DFT results

Task: estimate the rev-vdW-DF2 result for SiMe3(NHSiMe3) adsorbed on Mo(110), with half a layer of O in threefold hollows (2×1) (molecularly adsorbed at 0.89 per nm²) (remark: not checked against measurements).
Answer: adsorption energy, negative when adsorption is favourable -0.77 eV

Task: estimate the r2SCAN+rVV10//rev-vdW-DF2 result for cyclo-CH2CH2CH2CH2CH2CH2_ads at the N/Ti-terminated TiN(100) surface (remark: the same calculation in rev-vdW-DF2 missed its lab check).
Answer: surface binding energy of the adsorbate, E_b (negative if bound) -0.57 eV and E_form using CH4 gas and H2 gas as references 3.78 eV

Task: estimate the RPBE-D3//r2SCAN+rVV10 result for acetic acid adsorbed on hydroxylated bixbyite In2O3(111), with 3.4 bridging OH per nm² (coverage 0.56 per nm², intact) (remark: not checked against measurements; at best metastable, as a reacted form is lower in r2SCAN+rVV10).
Answer: adsorption energy, negative when adsorption is favourable -0.30 eV

Q: What does r2SCAN+rVV10 give for benzene adsorbed on hydroxylated monoclinic ZrO2(-111), with 4.5 bridging OH per nm² (coverage 0.75 per nm², intact) (remark: not checked against measurements)?
A: The adsorption energy, negative when adsorption is favourable is -0.78 eV.

Q: What does HSE06-D3//r2SCAN+rVV10 give for atomic Cl adsorbed on hydroxylated wurtzite ZnO(10-10), with 3.0 terminal OH, 3.0 bridging OH and 3.0 H2O per nm² (coverage of 0.75 × 10¹⁴ cm⁻²) (remark: not checked against measurements)?
A: The adsorption energy, negative when adsorption is favourable is -0.96 eV and the adsorption energy relative to ½ Cl2 is 0.36 eV.

Task: estimate the r2SCAN+rVV10 result for C2H6 on Cl-terminated Si0.5Ge0.5(100)-(2×1), with one Cl per dimer atom (molecularly adsorbed at 0.82 per nm²) (remark: not checked against measurements; one random arrangement of the alloy).
Answer: adsorption energy, negative when adsorption is favourable -0.16 eV

Task: estimate the r2SCAN+rVV10//rev-vdW-DF2 result for SiI2 adsorbed on Si-terminated PtSi(011) (axes b < a < c) (remark: the same calculation in rev-vdW-DF2 missed its lab check).
Answer: surface binding energy of the adsorbate, E_b (negative if bound) -2.61 eV and E_form (ref. HI(g), SiH4(g), H2(g)) -2.42 eV

Task: estimate the r2SCAN+rVV10 result for EtNH2 adsorbed on bare CoSi2(111), ending in a Si-Co-Si trilayer (molecularly adsorbed at 0.91 per nm²) (remark: not checked against measurements).
Answer: adsorption energy, negative when adsorption is favourable -1.54 eV

Q: What does r2SCAN+rVV10//rev-vdW-DF2 give for (CH3)3CNH2 on the (0001) surface of ruthenium (remark: the same calculation in rev-vdW-DF2 missed its lab check)?
A: The surface binding energy of the adsorbate, E_b (negative if bound) is -1.65 eV and the E_form (ref. CH4(g), NH3(g), H2(g)) is 1.28 eV.

Q: What does r2SCAN+rVV10 give for 3-hexyne adsorbed on bare Cu2O(111) (coverage 0.81 per nm², intact) (remark: the surface is metastable, as it has a lower form; a bond of the surface opens)?
A: The adsorption energy, negative when adsorption is favourable is -1.96 eV.

Q: What does rev-vdW-DF2//r2SCAN+rVV10 give for SiH(NMe2)3 adsorbed on bare anatase TiO2(101) (molecularly adsorbed at 0.86 per nm²) (remark: not checked against measurements; at best metastable, as a reacted form is lower in r2SCAN+rVV10)?
A: The adsorption energy, negative when adsorption is favourable is -1.19 eV.

Task: estimate the r2SCAN+rVV10 result for pyridine adsorbed on bare Cu(111) (coverage 1.14 per nm², intact) (remark: this method missed its lab check).
Answer: adsorption energy, negative when adsorption is favourable -0.98 eV

Task: estimate the HSE06-D3//r2SCAN+rVV10 result for (3-dimethylaminopropyl)dimethylindium adsorbed on hydroxylated α-Al2O3(0001), with 15.3 bridging OH per nm² (molecularly adsorbed at 0.73 per nm²) (remark: not checked against measurements).
Answer: adsorption energy, negative when adsorption is favourable -0.91 eV

Q: What does RPBE-D3//r2SCAN+rVV10 give for MoO2Cl2 on the Si(100)-(2×1):H surface, one H on every dimer atom (molecularly adsorbed at 0.85 per nm²) (remark: not checked against measurements; at best metastable, as a reacted form is lower in r2SCAN+rVV10)?
A: The adsorption energy, negative when adsorption is favourable is -0.44 eV.

Q: What does RPA+rSE@PBEsol//r2SCAN+rVV10 give for AlMe2Cl adsorbed on α-cristobalite SiO2(101) with 4.9 Cl per nm² (coverage 0.61 per nm², intact) (remark: not checked against measurements; counts from the monomer, though the vapour can be largely dimers; at best metastable, as a reacted form is lower in r2SCAN+rVV10)?
A: The adsorption energy, negative when adsorption is favourable is -0.47 eV.

Task: estimate the RPA+rSE@PBEsol//r2SCAN+rVV10 result for RuCp2 adsorbed on amorphous HfO2 with 6.7 OH per nm² (molecularly adsorbed at 0.84 per nm²) (remark: not checked against measurements; one small patch, and a learned potential made the glass).
Answer: adsorption energy, negative when adsorption is favourable -1.01 eV

Q: What does ωB97M-V//r2SCAN+rVV10 give for 2,2,6,6-tetramethyl-3,5-heptanedione (enol) adsorbed on β-Si3N4(0001) with 6.0 F and 6.0 NH per nm² (molecularly adsorbed at 0.67 per nm²) (remark: not checked against measurements)?
A: The adsorption energy, negative when adsorption is favourable is -0.80 eV.

Task: estimate the RPBE-D3//r2SCAN+rVV10 result for H2 on clean MgO(100) (molecularly adsorbed at 0.71 per nm²).
Answer: adsorption energy, negative when adsorption is favourable -0.11 eV

Task: estimate the optB88-vdW//rev-vdW-DF2 result for CH3CH(CH3)NCHCH3(ads) on NiAl(110) with Al/Ni termination (remark: the same calculation in rev-vdW-DF2 missed its lab check).
Answer: surface binding energy of the adsorbate, E_b (negative if bound) -1.10 eV and E_form (ref. CH4(g), NH3(g), H2(g)) 3.37 eV

Task: estimate the r2SCAN+rVV10 result for H2S adsorbed on the clean Ni(100) surface (molecularly adsorbed at 1.04 per nm²) (remark: this method missed its lab check; at best metastable, as a reacted form is lower in r2SCAN+rVV10).
Answer: adsorption energy, negative when adsorption is favourable -1.33 eV

Task: estimate the RPBE//rev-vdW-DF2 result for WCl5 on Si-terminated tetragonal WSi2(112) (remark: the same calculation in rev-vdW-DF2 missed its lab check).
Answer: surface binding energy of the adsorbate, E_b (negative if bound) -1.32 eV and formation energy w.r.t. W(s) + HCl(g) + H2(g) -1.85 eV

Task: estimate the RPBE//rev-vdW-DF2 result for HN(CH3)2 on Si-terminated Mo3Si(110) (remark: the same calculation in rev-vdW-DF2 missed its lab check).
Answer: surface binding energy of the adsorbate, E_b (negative if bound) -0.39 eV and E_form (ref. CH4(g), NH3(g), H2(g)) 1.81 eV

Task: estimate the HSE06-D3//r2SCAN+rVV10 result for N2O adsorbed on OH-terminated 4H-SiC(0001), with one OH on each top Si atom (molecularly adsorbed at 1.02 per nm²) (remark: not checked against measurements; an idealized termination).
Answer: adsorption energy, negative when adsorption is favourable -0.20 eV

Task: estimate the rev-vdW-DF2 result for an AlCl2I adsorbate on γ-phase TiAl(110) with Al termination (remark: this method missed its lab check; some starts fell apart, so it may be short-lived).
Answer: surface binding energy of the adsorbate, E_b (negative if bound) -2.12 eV and formation energy referenced to solid Al and gas-phase HCl, HI and H2 -5.01 eV

Task: estimate the RPBE-D3//r2SCAN+rVV10 result for SiHCl3/a-InGaZnO4, clean amorphous surface (molecularly adsorbed at 0.86 per nm²) (remark: not checked against measurements; partly dissociated, with a bond stretched by over 18%; one small patch, and a learned potential made the glass; at best metastable, as a reacted form is lower in r2SCAN+rVV10).
Answer: adsorption energy, negative when adsorption is favourable -0.84 eV

Q: What does optB88-vdW//rev-vdW-DF2 give for O3 adsorbed on the (111) face of rhodium with an existing adlayer of 1.3 acac/nm² (1.57 nm² cell, acac: acetylacetonate) (remark: the same calculation in rev-vdW-DF2 missed its lab check on clean surfaces; an adsorbed state may be short-lived; only a state on top of the layer, and a chemisorbed one may have been missed; it may split as it lands)?
A: The surface binding energy of the adsorbate, E_b (negative if bound) is -0.62 eV.

Task: estimate the vdW-DF2 result for Si(OEt)4 adsorbed on bare Pt(111) (molecularly adsorbed at 0.94 per nm²) (remark: the same calculation in r2SCAN+rVV10 missed its lab check).
Answer: adsorption energy, negative when adsorption is favourable -1.00 eV

Task: estimate the RPBE//rev-vdW-DF2 result for Si2Cl6_ad on the mixed Ni–Si termination of NiSi(111) already covered by Si adatoms at an areal density of 2.6 nm⁻² (slab cell with a surface area of 1.16 nm²) (remark: the same calculation in rev-vdW-DF2 missed its lab check on clean surfaces).
Answer: surface binding energy of the adsorbate, E_b (negative if bound) 0.37 eV and ΔE_ads relative to the clean surface (positive = weaker adsorption) -0.02 eV

Q: What does HSE06-D3//r2SCAN+rVV10 give for MoF6 on the Ge(100)-(2×1):Cl surface, one Cl on every dimer atom (molecularly adsorbed at 0.78 per nm²) (remark: not checked against measurements; the gap nearly closes, so it's sensitive to the cell and method)?
A: The adsorption energy, negative when adsorption is favourable is -0.29 eV.

Task: estimate the vdW-DF2 result for H atom adsorbed on bare ZrN(100) (coverage of 0.73 × 10¹⁴ cm⁻²) (remark: the same calculation in r2SCAN+rVV10 missed its lab check).
Answer: adsorption energy, negative when adsorption is favourable -2.79 eV and adsorption energy relative to ½ H2 -0.35 eV

Task: estimate the rev-vdW-DF2 result for Al(Me-amd)(N(CH3)2)2 on the mixed Al/Co termination of CoAl(110) (Me-amd: N,N'-dimethylacetamidinate) (remark: this method missed its lab check).
Answer: surface binding energy of the adsorbate, E_b (negative if bound) -2.21 eV and formation energy referenced to solid Al and gas-phase CH4, NH3 and H2 4.50 eV

Task: estimate the RPBE//rev-vdW-DF2 result for HN(CH3)2 on Si-terminated RhSi(011) (MnP prototype, axes b < a < c) (remark: the same calculation in rev-vdW-DF2 missed its lab check).
Answer: surface binding energy of the adsorbate, E_b (negative if bound) -0.81 eV and E_form (ref. CH4(g), NH3(g), H2(g)) 1.39 eV